1. ordered Mg₀.₅Zn₀.₅Se, (11-20) slab, film thickness ~8 Å, {110}-oriented with respect to the parent cubic axes: DFT (PBE) E_vac − E_CBM 3.63 eV
2. (0001) rhombohedral ScInO₃ surface [R-3], film thickness 14.2 Å: DFT-LDA E_vac − E_CBM 3.51 eV
3. PbSe [Cmcm], sheet, 1 layer: rev-vdW-DF2 E_vac − E_CBM 3.31 eV; vs measured: PbSe (Fm-3m): electron affinity 4.2 eV
4. (110) β-cristobalite SiO₂ surface [I-42d], film thickness 7.1 Å: PBE0@PBE E_vac − E_CBM 3.41 eV; vs measured: SiO2 (amorphous): electron affinity 0.9 eV (300 K, approximate)
5. rutile HfO2 [P42/mnm], (001) surface, 14.6 Å film: DFT (PBE) E_vac − E_CBM 2.00 eV; vs measured: HfO2 (phase not stated): electron affinity 2.7 eV
6. MoW₂Te₆, 2D form: hybrid DFT (HSE06) E_vac − E_CBM 3.41 eV
7. (11-20) trigonal ordered In₀.₂₅Al₀.₇₅N surface [P3m1], film thickness 6.4 Å: DFT (PBEsol) E_vac − E_CBM 3.98 eV
8. (11-20) CuPt-type In₀.₅Al₀.₅P surface, film thickness 6.1 Å: PBE+D3(BJ) E_vac − E_CBM 4.79 eV
9. (0001) hexagonal Li₃Bi surface [P6₃/mmc], film thickness 4.2 Å: hybrid DFT (HSE06) E_vac − E_CBM 1.92 eV
10. (11-20) trigonal SrZn₂Sb₂ surface [P-3m1], film thickness 9.0 Å: DFT (PBEsol) E_vac − E_CBM 3.06 eV
11. BaSnF4 [P4/nmm], sheet, 1 layer: r2SCAN+D3(BJ) E_vac − E_CBM 1.34 eV
12. Sr2ZrSnO6 [I4/m], (100) surface, 8.7 Å film: HSE06@PBE E_vac − E_CBM 3.02 eV